We ran PBEsol on r2SCAN geometries on Au_{W} in WSi₂ [I4/mmm] (chemical potentials bounded by the elemental phases or spontaneous vacancy formation, competing compounds not considered) (remark: not checked against measurements; may not be converged with the cell's size) and found that its defect formation energy of dissolved Au, W-rich chemical potentials, bulk Au reference is 3.73 eV and its defect formation energy of dissolved Au, Si-rich chemical potentials, bulk Au reference is 2.39 eV.
We ran r2SCAN on r2SCAN+rVV10 geometries on one CO2 molecule in hydrogenated amorphous silicon nitride (SiN:H) with 20% H (modelled as Si44N62H26) (at one cell's lowest site, centred 2.26 Å from the nearest atom of the undisturbed glass, closest contact O to H 2.23 Å) (remark: not checked against measurements; the glass is a bond-switching model; for the intact gas, which may also react with the glass) and found that its binding energy of the dissolved species in the host (free gas as zero, negative if bound) is -0.33 eV.
When Y interstitial in hydrogenated amorphous silicon nitride (a-SiN:H, 20 at.% H) (total cell charge 0, mean over cells of the lowest-energy site) is calculated with r2SCAN+rVV10 on r2SCAN geometries (remark: not checked against measurements; the glass is a bond-switching model; the guest binds to a flaw of the glass in some cells), the formation energy with μ_Y = E(bulk Y) is -1.27 eV and the solution energy relative to a free Y atom is -5.60 eV.
When interstitial Ru in amorphous Nb₂O₅ (total cell charge 0, mean over cells of the lowest-energy site) is calculated with PBEsol on r2SCAN geometries (remark: not checked against measurements; a learned potential made the glass; the glass settled further in some cells; this method may prefer other sites), the formation energy with μ_Ru = E(bulk Ru) is 1.93 eV and the solution energy relative to a free Ru atom is -5.83 eV.
We ran r²SCAN on Nᵢ in IrAl [Pm3̄m] (most stable site with zero-point energy, N next to 4 Al and 2 Ir, N taken from NH3 with release of H2) (remark: not checked against measurements; the real crystal is probably full of vacancies, unlike this ideal one) and found that its solution energy E_sol including zero-point energy is 3.93 eV.
When F bound to the Pt vacancy in PtAl₂ [Fm3̄m] (relative to the defect-free crystal, F adjacent to 2 Al, HF as F source and H₂ as by-product, pure Pt as reservoir for the removed Pt) is calculated with r²SCAN (remark: not checked against measurements), the heat of solution without zero-point correction is 2.49 eV and the solution energy E_sol including zero-point energy is 2.42 eV.
We ran PBEsol on r2SCAN geometries on Au on Si's site in TiSi2 [Fddd] (rich limits set by the pure elements or spontaneous vacancies, ignoring other compounds) (remark: not checked against measurements) and found that its defect formation energy of dissolved Au, Ti-rich chemical potentials, bulk Au reference is 0.83 eV and its defect formation energy of dissolved Au, Si-rich chemical potentials, bulk Au reference is 1.83 eV.
We ran r2SCAN+rVV10 on rescaled r2SCAN geometries on Cl bound to the Rh vacancy in RhAl [Pm3̄m] (Cl adjacent to 8 Al and 5 Rh, including the cost of creating the vacancy, HCl as Cl source with H₂ as by-product, elemental reservoir for the removed Rh) (remark: not checked against measurements) and found that its heat of solution without zero-point correction is 5.65 eV and its solution energy including r2SCAN zero-point energy is 5.63 eV.